| Compound | Space group | Case | Functional | Remark | F-S distance (in the most stable configuration found) [Å] |
|---|---|---|---|---|---|
| Cu | Fm-3m | F-S pair (F on Cu's site and S on Cu's site), 108-site supercell | r2SCAN meta-GGA | the two sharing one site, which wasn't tried, may be lower | 2.91 |